Crystal	System	Method	Remark	Result
bare Mo(110)	reaction [C4H9S]* + TaCl5 → Cl* + [C4H9S]TaCl4 at a full inhibitor layer of butanethiol (bound by BuSH → C4H9S* + ½ H2; 5.9 per nm²), 1.54 nm² cell, gas at 10 Pa	transition-state theory on rev-vdW-DF2//r2SCAN+rVV10	not checked against measurements; an inhibitor lifts off the surface, over an unknown barrier; from a constrained structure, not a true saddle; includes a rearrangement of the surface; the top may be a constrained point on the way into the layer; with estimated vibrations	Arrhenius activation energy of the reaction from the adsorbed state (400 °C) 2.14 eV; log10 of the rate constant of the reaction from the adsorbed state in s⁻¹ (400 °C) -3.4; log10 of the reverse rate constant in s⁻¹ (400 °C) 10.9; log10 of the reaction probability per collision (400 °C) -16.4
I in place of one Ru atom 4.2 Å below the Ru/Si-terminated CsCl-type RuSi(110) surface	-	r2SCAN+rVV10 on rescaled rev-vdW-DF2 geometries	the same calculation in rev-vdW-DF2 missed its lab check on pure metals	substitution energy (I taken from gaseous HI minus ½ H2, Ru returned to solid Ru) 8.57 eV
the aqueous cleavage of the Ge-H bond of Ge(SiH3)2(OH)-H (a cluster model of SiGe) by water	3 further explicit waters, in pure water, direct path with no adduct	PBE0-D3(BJ)/SMD//B3LYP-D4	this method missed its lab check; ωB97M-V's barriers for Ge and SiGe are far above those from measured etch rates	Gibbs energy barrier at 25 °C (largest rise from the reactants or any minimum reached first) 151.3 kJ/mol; log10 of the Eyring rate per bond in s⁻¹ (25 °C, in pure water) -13.7
amorphous In-Ga-Zn-O (In:Ga:Zn = 3:1:1)	O atom (bonded to 2 In and 2 Zn; 2.66 Å from the defect) at an O vacancy (charge 0; the missing O was bonded to 1 In and 3 Zn; nearest metals In at 1.2 Å, Zn at 2.0 Å, Zn at 2.4 Å, Zn at 2.8 Å and Zn at 3.3 Å)	LAK on r2SCAN geometries	such values missed their lab check; a learned potential made the glass	quadrupole coupling C_Q of ¹⁷O 3.77 MHz
*NH$_{3}$ + *F → *NH$_{2}$ + *HF on the mixed Ni/Si-terminated NiSi(111) surface	-	RPBE//rev-vdW-DF2	not checked against measurements	reaction energy (each species adsorbed separately) 1.52 eV
Si	Pd$_{Si}$, charge -1, spin 1/2, about C1 symmetry, nucleus: Si with 3 Si at 2.34 to 2.37 Å and 1 Pd at 2.35 Å, 2.35 Å from the atom with the most spin	HSE06 hybrid DFT	not the lowest state that a search found; the ground state is unsure; rough, as it's sensitive to the k-mesh; the isotropic part lacks core polarization	isotropic ²⁹Si hyperfine coupling a -148 MHz; axial ²⁹Si hyperfine coupling b (A∥ = a + 2b) -20.0 MHz
bare Pt(111)	ordered monolayer of the thiol C12H10S (R-SH → RS* + ½ H2, R = biphenyl-4-yl), 4.28 molecules per nm², 2 per cell	r2SCAN+rVV10 on rev-vdW-DF2 geometries	this kind of calculation missed its lab check; such changes were mostly too negative	change in work function on coating -2.27 eV
low-density amorphous InGaZnO$_{4}$ (5.53 g/cm³)	Ga atom (bonded to 4 O at 1.82 to 1.87 Å) (the lower in coupling of 2 such), sample 8, generated by quenching, no defect introduced	LAK on r2SCAN geometries	such values missed their lab check; a learned potential made the glass	quadrupole coupling C_Q of ⁷¹Ga -10.3 MHz